Formula	Case	Functional	Remark	Shift of the vacuum level from the unmodified surface, relative to the potential deep in the slab [eV]
initially clean InP(110) after adsorption of 16.3 O atoms per nm²	1.47 nm² supercell	HSE06//r2SCAN+rVV10	a rebuilt layer, which a real surface needn't reach; r2SCAN+rVV10 missed its lab check on level shifts	1.28